the aqueous equilibrium [In(C6H5N3)(H2O)5]³⁺ + C6H5N3 ⇌ [In(C6H5N3)2(H2O)4]³⁺ + H2O, ligand, in any protonation state: benzotriazole / PBE0-D3(BJ)/SMD//B3LYP-D4 with no outer waters (remark: the same calculation in ωB97M-V/SMD missed its lab check; the method's mean absolute error on like measurements is 10.0 log units) / binding constant expressed as log10 K at 25 °C: 1.7
aqueous complexation of the [Mn(C$_{2}$H$_{4}$NO$_{2}$)(H$_{2}$O)$_{4}$]⁺ cation by the C$_{2}$H$_{4}$NO$_{2}$⁻ anion to produce [Mn(C$_{2}$H$_{4}$NO$_{2}$)$_{2}$(H$_{2}$O)$_{2}$] + 2 H$_{2}$O, ligand, in any protonation state: glycinate / ωB97M-V/SMD//B3LYP-D4 with 12 explicit outer waters (remark: this method missed its lab check; the method's mean absolute error on like measurements is 2.5 log units) / binding constant expressed as log10 K at 25 °C: 2.6 / standard molar Gibbs energy of reaction at 25 °C: -14.9 kJ mol⁻¹